With GGA-PBEsol, we obtain for tetragonal Sr-Ca-Cu compound Sr2CaCu (space group P4mm) (using the Sr2CaAu cell parameters) a directionally averaged bare plasma frequency of 3.356 eV, a basal-plane Drude plasma energy ħω_p of 3.161 eV, a Drude plasma energy ħω_p along the c axis of 3.715 eV, a ρ × λ (directional average) of 20.43 10⁻¹⁶ Ω m², a bulk resistivity × MFP, basal plane of 21.39 10⁻¹⁶ Ω m² and a ρλ along the c-axis of 18.74 10⁻¹⁶ Ω m².
With r²SCAN, we obtain for tetragonal tantalum titanium silicide (TaTiSi) (space group I4/mmm) (using the ZrTiSi cell parameters) (remark: doubtful) a directionally averaged bare plasma frequency of 3.699 eV and a Drude plasma energy ħω_p along the c axis of 2.648 eV.
Calculations on orthorhombic barium silver aluminum silicide (BaAgAl2Si) (space group Imm2) (using the BaMgAl2Si cell parameters) with r²SCAN (remark: doubtful) yield a directionally averaged bare plasma frequency of 3.908 eV and a ρ × λ (directional average) of 22.92 10⁻¹⁶ Ω m².
Calculations on RuNiAgAl2 (space group I4mm) (+1.5% biaxial strain in the (001) plane) with r²SCAN yield a directionally averaged bare plasma frequency of 4.894 eV, a basal-plane Drude plasma energy ħω_p of 5.104 eV, a Drude plasma energy ħω_p along the c axis of 4.443 eV, a ρ × λ (directional average) of 12.64 10⁻¹⁶ Ω m², a bulk resistivity × MFP, basal plane of 11.35 10⁻¹⁶ Ω m² and a ρλ along the c-axis of 16.37 10⁻¹⁶ Ω m².